DFT results

PET-OMAD-S (machine-learned potential) predicts that orthorhombic Cu₂ZnSiSe₂Te₂ (Fmm2, orthorhombic) has a G_Hill of 25.12 GPa, a Hill-averaged Young's modulus of 66.44 GPa, a Voigt-Reuss-Hill Poisson ratio ν_VRH of 0.322, a vL (polycrystal) of 4.127 km s⁻¹, a polycrystalline transverse sound velocity of 2.113 km s⁻¹ and a Debye temperature from elastic constants of 246.5 K. PET-OMat-S (machine-learned potential) predicts that the (1 0 0) surface plane of tetragonal Sc₂PdCu₂ (P4/mbm, tetragonal) (13.7 Å thick) has a surface energy γ of 1.2 J m-2. DFT (PBEsol) gives the Zr_Hf defect (7-fold site) in hexagonal Hf₅AgSn₃ (P6₃/mcm, hexagonal) (substituted fraction x = 1/20) a N(E) within ~0.4 eV of EF of 0.687 states/eV per atom. DFT (PBEsol) gives the neutral V_As defect (site 1 of 2) in tetragonal ordered GaAs₀.₈Sb₀.₂ (I4̄m2, tetragonal) (relative to the pure elements, supercell of 30 atoms) an E_f of 3.1 eV. TASK gives the Ni_Ga defect in hexagonal SrGaSi (P6̄m2, hexagonal) (substituted fraction x = 1/8) a N(E) within ~0.4 eV of EF of 0.294 states/eV per atom. DFT (r2SCAN) gives a neutral Hg-on-Zn antisite (next to 2 Se and 2 Te) in HgZn5Se2Te4 (P3) (36-atom cell) an average outward relaxation of the first-neighbor shell around the defect of 0.162 Å and a largest atomic shift in the host crystal of 0.175 Å. DFT (r2SCAN) predicts that Cl substituting for O in Ba2TiMoO6 (I4/mmm) (1 in 18) has a ΔE_sub of 3.9 eV. HSE06+D3 gives monoclinic Pt₃SeS₅ (Cm, monoclinic) a mean atomic volume of 19 Å3/atom. DFT (PBEsol) predicts that the (0 1 0) surface plane of monoclinic wolframite ScNbO₄ (17.0 Å thick) (remark: doubtful: the cells may differ in a second way, such as a distortion that only some of them made, so their differences needn't come from the stated change) has a surface energy γ of 0.9 J m-2. PET-MAD-S 1.6+D3(BJ) (machine-learned potential) gives the (101̄0) surface plane of trigonal Cs₂SnCl₆ (P3̄m1, trigonal) (6.2 Å thick) a surface energy γ of 0.2 J m-2. v2-sregTM predicts that tetragonal NdScGe (I4/mmm, tetragonal) has a total magnetic moment per atom of 1.3 μ_B/atom. Experiment gives Si0.5Ge0.5 (alloy, amorphous) an optical gap of 1.45 eV (film, hydrogenated a-Si,Ge:H, about 50 at.% Ge, glow discharge, Tauc plot). hybrid DFT (HSE06) predicts that orthorhombic ordered Si₀.₅Ge₀.₅ (Pnnm, orthorhombic) has a computed bandgap energy of 1.1 eV. hybrid DFT (HSE06) gives the (10-10) surface of Rb2NaIrBr6 (P-3m1) (19.1 Å film) a conduction band minimum below the vacuum level of 2.6 eV. SOGGA gives the (0 0 1) surface plane of orthorhombic Pt₄In (Imma, orthorhombic) (13.9 Å thick) a N(E) within ~0.2 eV of EF of 0.831 states/eV per atom. DFT (r2SCAN) predicts that a neutral Au vacancy in Ti6PtAu (Pm-3) (32-atom cell, from the pure elements) has an E_f of 4.4 eV. DFT (r2SCAN) gives the (0 0 1) surface plane of monoclinic Fe₈Al₂Si (C2/m, monoclinic) (10.6 Å thick) (remark: doubtful: it includes the strain energy of another functional's geometry) a surface energy γ of 2.3 J m-2. DFT (PBEsol) predicts that monoclinic ordered In₀.₁Ga₀.₅Al₀.₄P₀.₆Sb₀.₄ (C2, monoclinic) has a computed bandgap energy of 0.6 eV. DFT (PBEsol) gives the (1 0 0) surface plane of tetragonal MgPt₅Pd₂ (I4/mmm, tetragonal) (9.7 Å thick) a WF of 5.2 eV. DFT (r2SCAN) predicts that the (101) surface of Mn3Si4 (I4/mmm) (8.5 Å film) has a total magnetic moment per atom of 0.7 μ_B/atom. rev-vdW-DF2 predicts that a neutral C vacancy in Si11C (P-4m2) (48-atom cell, Si-rich) (remark: doubtful: it includes the strain energy of another functional's geometry) has an E_f of 2.0 eV. DFT (r2SCAN) predicts that monoclinic Li₁₀ZnAgCu₂ (C2, monoclinic) has a mean interatomic distance between silver and its 12 nearest neighbouring atoms of 2.792 Å and a mean interatomic distance between zinc and its 12 nearest neighbouring atoms of 2.792 Å. DFT (PBEsol) predicts that the Hf_Nb defect (8-fold site) in hexagonal Nb₅Si₃ (with 10% hafnium) has a N(E) within ~0.4 eV of EF of 0.743 states/eV per atom. rev-vdW-DF2 gives an atomically thin sheet of monoclinic HfS₂Br₂ (C2/m, monoclinic) (1-layer) a conduction band minimum below the vacuum level of 4.4 eV. DFT (PBEsol) gives monoclinic Ba₂SrAg₃O₆ (C2/m, monoclinic) (remark: doubtful: it relaxed to a cell whose proportions differ from the given one's by over 8%) a heat of formation of -1.5 eV atom⁻¹. DFT (PBEsol) gives monoclinic Mg₄Cu₂AuGe (C2/m, monoclinic) a mean atomic volume of 16 Å3/atom. HISS predicts that an atomically thin sheet of LaTe₂S (remark: doubtful) has a WF of 5.0 eV. DFT (PBEsol) predicts that Zr6AlN (R-3) has a heat of formation of -0.6 eV atom⁻¹. r2SCAN+rVV10 gives the neutral V_Sr defect in tetragonal ordered RbSr₀.₅Ca₀.₅As (P4̄m2, tetragonal) (relative to the pure elements, supercell of 24 atoms) an E_f of 4.4 eV. DFT (LDA) predicts that the (11-20) surface of Nb3VGa2C2 (P3m1) (7.7 Å film) has a N(E) within ~0.2 eV of EF of 0.723 states/eV per atom. DFT (LDA) gives the (101̄0) surface plane of hexagonal Y₂ScGa₆ (P6/mmm, hexagonal) (12.7 Å thick) a N(E) within ~0.2 eV of EF of 0.536 states/eV per atom. PET-OMat-S (machine-learned potential) gives Hf4TeSe3 (C2) a heat of formation of -1.0 eV atom⁻¹. MACE-MPA-0 (machine-learned potential) gives orthorhombic TaNbCo (Fmmm, orthorhombic) a lowest optical phonon frequency at Γ (imaginary shown as negative) of 97.84 1/cm.